Computed values

B3LYP-D4/C-PCM with no outer waters run on aqueous [Sn(C2H8N2)(H2O)2]²⁺, distorted seesaw, singlet, ligand bound by 2 amine N; ligand, in any protonation state: ethylenediamine finished: shortest bond length from Sn to the ligand's amine N = 2.318 Å, longest bond length from Sn to the ligand's amine N = 2.323 Å, min. Sn–water bond length = 2.500 Å, longest Sn–water bond distance = 2.517 Å